{"compound": "Bi₂OSF₂(110) surface", "space_group": "Pmc2₁, No. 26", "system": "6.9-Å-thick slab", "method": "DFT-HSE06", "ionization potential (IP) [eV]": 7.03}
{"compound": "Tl₄ZrTe₄(110) surface", "space_group": "C2/m, No. 12", "system": "16.2-Å-thick slab", "method": "TM", "ionization potential (IP) [eV]": 4.47}
{"compound": "AgGaO₂(100) surface", "space_group": "Pna2₁, No. 33", "system": "8.2-Å-thick slab", "method": "SCAN+rVV10", "ionization potential (IP) [eV]": 5.78}
{"compound": "half-Heusler NbCoGe(110) surface", "system": "18.0-Å-thick slab", "method": "DFT-HSE06", "ionization potential (IP) [eV]": 4.38}
{"compound": "LiAuS₂(100) surface", "space_group": "C2/m, No. 12", "system": "10.1-Å-thick slab", "method": "DFT-r2SCAN", "ionization potential (IP) [eV]": 6.14}
{"compound": "HfS₂", "space_group": "R-3m, No. 166", "system": "two-dimensional (2D) nanosheet, 1 layer thick", "method": "mTASK", "ionization potential (IP) [eV]": 6.82}
{"compound": "Ge3Si", "space_group": "P21/m", "system": "(110) surface, 10.1 Å film, hydrogen-capped", "method": "DFT (LDA)", "ionization potential (IP) [eV]": 4.70}
{"compound": "CrOCl", "space_group": "Pmmn, No. 59", "system": "two-dimensional (2D) nanosheet, 2L", "method": "r2SCAN+rVV10", "ionization potential (IP) [eV]": 6.44}
{"compound": "Cd2Zn3Se5", "space_group": "R3m", "system": "(11-20) surface, 4.1 Å film", "method": "DFT-r2SCAN", "ionization potential (IP) [eV]": 6.06}
{"compound": "NaSr₃Sb₂H(100) surface", "space_group": "Immm, No. 71", "system": "9.4-Å-thick slab", "method": "DFT-PBEsol", "ionization potential (IP) [eV]": 2.55}
{"compound": "Cs₂PtF₄Cl₂(100) surface", "space_group": "I4/mmm, No. 139", "system": "3.5-Å-thick slab", "method": "DFT-r2SCAN", "ionization potential (IP) [eV]": 6.75}
{"compound": "CaSnTeO₆(11-20) surface", "space_group": "P312, No. 149", "system": "5.3-Å-thick slab", "method": "DFT-PBEsol", "ionization potential (IP) [eV]": 7.04}